First-principles data

According to DFT (PBEsol), the ZnLi2Ge (110) surface (F-43m, cubic) (4.3-Å-thick slab) has a work function of 3.19 eV.

According to DFT (PBEsol), the Zr2N (001) surface (P42/mnm, tetragonal) (4.9-Å-thick slab) has a work function of 3.43 eV.

At the PBE+D3(BJ) level, a 2D form of HfSTe (P63mc, hexagonal) (3-layer) shows a work function of 5.26 eV.

According to DFT (PBE), a sheet of Re2CrMoO12 (remark: doubtful) has a work function of 6.89 eV.

At the DFT (PBE) level, the MoNaO2 (11-20) surface (R-3m, rhombohedral) (8.5-Å-thick slab) shows a work function of 2.27 eV.

At the PBE+D3(BJ) level, a 2D form of hexagonal In2ZnS4 (P63mc, hexagonal) (2-layer) (remark: doubtful) shows a work function of 6.87 eV.

At the DFT (PBEsol) level, the ZrLu (010) surface (Cm, monoclinic) (6.6-Å-thick slab) shows a work function of 3.07 eV.

At the DFT (PBE) level, the ordered Sn0.5Si0.5C (110) surface (I-42d, tetragonal) (5.0-Å-thick slab) shows a work function of 4.88 eV.

When Pt (fcc, Fm-3m) is measured, the work function is 5.32 eV. At the DFT (PBE) level, the (001) surface of Pt (Fm-3m) (13.7 Å film) shows a work function of 5.49 eV.

According to PBE+D3(BJ), a 2D form of SiTe2 (P-3m1, trigonal) (layer number N = 1) has a work function of 4.72 eV.

According to DFT (PBE), the TiSi (010) surface (Cmmm, orthorhombic) (8.4-Å-thick slab) has a work function of 3.60 eV.

At the r2SCAN meta-GGA level, the (010) surface of TiRuO4 (Cmmm) (10.0 Å film) (remark: doubtful) shows a work function of 5.91 eV.